First-principles data

DFT-r2SCAN predicts that the (100) surface of Zr3Al2 (P42/mnm) (15.2 Å film) has an average nearest-neighbor distance of 2.785 Å, a film thickness (nucleus to nucleus) of 14.17 Å and a minimum nearest-neighbour distance of 2.624 Å.

DFT-r2SCAN predicts that KPtRbTe₂ (100) (Imm2, #44) (t_film = 4.0 Å) has an average nearest-neighbor distance of 2.827 Å, a film thickness (nucleus to nucleus) of 2.880 Å and a minimum nearest-neighbour distance of 2.492 Å.

DFT-HSE06 predicts that Ba₅P₄ (001) (Cmce, #64) (t_film = 16.7 Å) has an average nearest-neighbor distance of 2.982 Å, a film thickness (nucleus to nucleus) of 14.99 Å and a minimum nearest-neighbour distance of 2.251 Å.

DFT-r2SCAN gives the (010) surface of Ni2Cu13 (P-1) (10.7 Å film) an average nearest-neighbor distance of 2.458 Å, a film thickness (nucleus to nucleus) of 9.479 Å and a minimum nearest-neighbour distance of 2.431 Å.

DFT-r2SCAN predicts that L12 NbRu₃ (311) (t_film = 5.8 Å) has an average nearest-neighbor distance of 2.606 Å, a film thickness (nucleus to nucleus) of 4.420 Å and a minimum nearest-neighbour distance of 2.563 Å.

DFT-PBEsol predicts that a thin film exposing the (110) face of CaO₃Sn (roughly 12 angstroms thick, using the ordered phase's crystallographic axes, outermost calcium atoms replaced by barium) has an average nearest-neighbor distance of 2.098 Å, a separation of the outermost nuclei along the surface normal of 12.02 Å and a d_NN between a substituted site and the rest of the film of 2.412 Å.

DFT-r2SCAN predicts that the (10-10) surface of Ti6AuAs2 (P-62m) (6.1 Å film) has an average nearest-neighbor distance of 2.635 Å, a film thickness (nucleus to nucleus) of 4.347 Å and a minimum nearest-neighbour distance of 2.623 Å.

DFT-r2SCAN gives Mg₃Pd₂RuSn₃ (101̄0) (P6̄2m, #189) (t_film = 13.1 Å) an average nearest-neighbor distance of 2.733 Å, a film thickness (nucleus to nucleus) of 11.64 Å and a minimum nearest-neighbour distance of 2.676 Å.